First-principles data

crystal & symmetry & system & theory & remark & result \\
\hline
orthorhombic silicon carbodiimide nitride & Aea2 & Arᵢ defect & HSE06 & the carriers may be the host's own; a lower state may be missing; a charge may not be stable; the host's gap may be too narrow; this method missed its lab check & transition level above valence band (0/-2) 4.69 eV; transition level below conduction band (0/-2) 1.09 eV; transition level above valence band (-2/-4) 5.49 eV; transition level below conduction band (-2/-4) 0.29 eV \\
an extra Rh atom in amorphous ZrO2 & - & mean over cells' lowest sites & DD-PBE0 on r2SCAN geometries & not checked against measurements; a learned potential made the glass & transition level above valence band (+3/+2) 2.69 eV; transition level above valence band (+2/+1) 3.02 eV; transition level above valence band (+1/0) 3.84 eV; transition level above valence band (0/-1) 3.96 eV \\
2H-tungsten(IV) sulfide & - & Hᵢ defect, net spin 0 μB at charge +1 and 1 μB at charge 0, in a metastable form at charge +1 & HISS & this method missed its lab check & transition level above valence band (+1/0) 1.02 eV; transition level below conduction band (+1/0) 0.63 eV \\
low quartz (silicon(IV) oxide) & - & C_O–S_O complex, in its lowest form at each charge & r²SCAN & not checked against measurements & transition level above valence band (+1/0) 2.81 eV; pressure coefficient of the transition level's height above the valence band (+1/0) 46 meV/GPa; pressure coefficient of the transition level's depth below the conduction band (+1/0) 47 meV/GPa \\
baddeleyite-type hafnium dioxide & - & V_O–Hᵢ complex, on the O site with 4 Hf neighbours at a mean 2.20 Å, net spin 1 μB at charge 0 and 0 μB at charge -1, in a metastable form at charge 0 & DD-r2SCAN & one charge is never the lowest (negative U) & transition level above valence band (0/-1) 5.35 eV; transition level below conduction band (0/-1) 1.23 eV \\
ZrSiO4 & I41/amd & Ta on Si's site & r2SCAN with HSE06 band edges & spin-orbit coupling matters here, and is left out; less sure for a partly filled d or f shell; the carriers may be the host's own; a charge may not be stable; the host's gap may be too narrow; this method missed its lab check & transition level above valence band (0/-2) 5.86 eV; transition level below conduction band (0/-2) 0.59 eV; transition level above valence band (-2/-3) 6.15 eV; transition level below conduction band (-2/-3) 0.30 eV \\
rhombohedral LaAlO3 & R-3c & Rh on La's site & DD-RSH-CAM & less sure for a partly filled d or f shell; r2SCAN misplaces the host's 4f levels; the host's gap may be too wide & transition level above valence band (-1/-2) 3.70 eV; transition level below conduction band (-1/-2) 2.72 eV \\
Te_P in single-layer phosphorene without substrate & - & - & r2SCAN+rVV10 & depends on the cell's size; such values missed their lab check & transition level above valence band (0/-1) 1.15 eV; transition level below conduction band (0/-1) -0.12 eV; transition level relative to the vacuum level (0/-1) -4.04 eV \\
cubic AlGa₇As₈ & F4̄3m & Cu_Ga defect, an ordered alloy, on the 4a site with 4 As neighbours at a mean 2.46 Å & r2SCAN with HSE06 band edges & spin-orbit coupling matters here, and is left out; less sure for a partly filled d or f shell; this method missed its lab check & transition level above valence band (-1/-2) 0.61 eV; transition level below conduction band (-1/-2) 0.87 eV \\
diamond-cubic germanium & - & V_Ge–V_Ge complex, net spin 2 μB at charge -2 and 1 μB at charge -3 & DD-r2SCAN & the spin is unsure; a lower electronic state was found; less sure for a partly filled level & transition level above valence band (-2/-3) 0.46 eV; transition level below conduction band (-2/-3) 0.24 eV \\
wurtzite gallium mononitride & - & Taᵢ defect, net spin 0 μB at charge +3 and 1 μB at charge +2 & r²SCAN & the same atoms are lower as another defect; this method missed its lab check & transition level above valence band (+3/+2) 1.73 eV; transition level below conduction band (+3/+2) 0.64 eV \\
wurtzite CdSe & P63mc & interstitial F & HSE06 & a lower state may be missing; spin-orbit coupling matters here, and is left out; this method missed its lab check & transition level above valence band (+1/-1) 0.38 eV \\
HfZrO4 & Pc & La on Hf's site, net spin 3 μB at charge +2 and 2 μB at charge +1 & HISS & the same atoms are lower as another defect; the spin is unsure; the host itself traps this carrier about as well; this method missed its lab check & transition level above valence band (+2/+1) 0.92 eV; transition level below conduction band (+2/+1) 5.57 eV \\
cubic Zn₄SeS₃ & P4̄3m & C_Se defect, an ordered alloy & DD-RSH-CAM & - & transition level above valence band (-1/-2) 2.34 eV; transition level below conduction band (-1/-2) 1.37 eV \\
cubic yttrium(III) oxide & - & Co_Y defect, on the Y site with 6 O neighbours at a mean 2.28 Å, net spin 4 μB at charge 0 and 3 μB at charge -1 & HSE06 & - & transition level above valence band (0/-1) 2.07 eV; transition level below conduction band (0/-1) 3.59 eV \\
an extra Ni atom in hydrogenated amorphous carbon (a-C:H) with 36% H & - & mean over cells' lowest sites & PBEsol on r2SCAN geometries & not checked against measurements; the glass is a bond-switching model; inside a band & transition level above valence band (+1/0) -0.08 eV; transition level above valence band (0/-1) 2.28 eV \\
Ga3AlP4 & P-43m & interstitial C, an ordered alloy & G0W0@r2SCAN + r2SCAN relaxation energies & a lower state may be missing; a charge may not be stable; not converged with the cell's size; not checked against measurements & transition level above valence band (+2/+1) 0.35 eV \\
ceria (CeO2) & Fm-3m & Cr on Ce's site & r2SCAN with HSE06 band edges & a charge may not be stable; less sure for a partly filled d or f shell; r2SCAN misplaces the host's 4f levels; the host's gap may be too narrow; this method missed its lab check & transition level above valence band (+2/0) 1.97 eV; transition level below conduction band (+2/0) 1.66 eV \\
nickel interstitial in amorphous La₂Hf₂O₇ & - & mean over cells' lowest sites & PBEsol on r2SCAN geometries & not checked against measurements; a learned potential made the glass & transition level above valence band (+3/+2) 0.69 eV; transition level above valence band (+2/+1) 1.20 eV; transition level above valence band (+1/0) 1.83 eV; transition level above valence band (0/-1) 3.43 eV \\
cubic Al₄Sb₃As & P4̄3m & Ni_Al defect, an ordered alloy & r2SCAN+rVV10 with HSE06 band edges & spin-orbit coupling matters here, and is left out; less sure for a partly filled d or f shell; this method missed its lab check & transition level above valence band (0/-1) 0.36 eV; transition level below conduction band (0/-1) 1.06 eV \\
MgZnSe2 & P-4m2 & As on Se's site, an ordered alloy & G0W0@r2SCAN + r2SCAN+rVV10 relaxation energies & the host's gap may be too narrow; not converged with the cell's size; not checked against measurements & transition level above valence band (0/-1) 1.55 eV \\
4H-carborundum & - & F_C–Ge_Si complex, in its lowest form at each charge & DD-r2SCAN & not checked against measurements & transition level above valence band (+1/0) 2.99 eV; pressure coefficient of the transition level's height above the valence band (+1/0) 12 meV/GPa; pressure coefficient of the transition level's depth below the conduction band (+1/0) -9 meV/GPa \\
substrate-free 1L 2H-MoS₂ with one Cs adatom & - & - & rev-vdW-DF2 & a shallow level, mostly set by the cell's size; depends on the cell's size; such values missed their lab check & transition level above valence band (+1/0) 1.38 eV; transition level below conduction band (+1/0) 0.35 eV; transition level relative to the vacuum level (+1/0) -4.78 eV \\
cristobalite-like germanium(IV) selenide & I4̄2d & Li_Ge defect & r2SCAN+rVV10 with HSE06 band edges & a charge may not be stable & transition level above valence band (0/-1) 0.79 eV; transition level below conduction band (0/-1) 1.58 eV \\
zincblende zinc(II) sulfide & F4̄3m & Rh_Zn defect & r2SCAN with HSE06 band edges & less sure for a partly filled d or f shell; the host's gap may be too narrow & transition level above valence band (+1/0) 0.72 eV; transition level below conduction band (+1/0) 2.65 eV; transition level above valence band (0/-1) 2.39 eV; transition level below conduction band (0/-1) 0.98 eV \\
cubic dicopper oxide & Pn3̄m & Hᵢ defect, net spin 1 μB at charge 0 and 0 μB at charge -1, in a metastable form at charge -1 & DD-r2SCAN & - & transition level above valence band (0/-1) 1.74 eV; transition level below conduction band (0/-1) 0.40 eV \\
zinc-blende BP & F-43m & Rh on B's site & r2SCAN with HSE06 band edges & less sure for a partly filled d or f shell; a charge may not be stable; not converged with the cell's size & transition level above valence band (0/-1) 1.86 eV; transition level below conduction band (0/-1) 0.10 eV \\
diamond (carbon) & - & Li_C defect, net spin 2 μB at charge +1 and 3 μB at charge 0 & r²SCAN & the spin is unsure; this method missed its lab check & transition level above valence band (+1/0) 0.53 eV; transition level below conduction band (+1/0) 3.82 eV \\
interstitial Ag solute atom in organically modified silicate glass (SiCOH) with two methyl groups to every three Si & - & mean over cells' lowest sites & HSE06 on r2SCAN geometries & not checked against measurements; the glass is a bond-switching model; this method may prefer other sites; inside a band & transition level above valence band (+2/+1) -0.47 eV \\
monoclinic gallia & - & As_Ga defect, on the Ga site with 6 O neighbours at a mean 2.00 Å, net spin 1 μB at charge +1 and 0 μB at charge 0, in a metastable form at charge +1 & HSE06 & one charge is never the lowest (negative U) & transition level above valence band (+1/0) 2.64 eV; transition level below conduction band (+1/0) 1.57 eV \\
sphalerite-type cadmium(II) telluride & - & Os_Cd defect, net spin 1 μB at charge +1 and 2 μB at charge 0 & r²SCAN & the spin is unsure; this method missed its lab check & transition level above valence band (+1/0) 0.75 eV; transition level below conduction band (+1/0) 0.42 eV \\
rutile SnO2 & P42/mnm & P on O's site, net spin 1 μB at charge +4 and 0 μB at charge +3 & DD-r2SCAN & it has rearranged away from the named sites; one charge is never the lowest (negative U); the same atoms are lower as another defect; an unsure charge correction & transition level above valence band (+4/+3) 3.15 eV; transition level below conduction band (+4/+3) 0.84 eV \\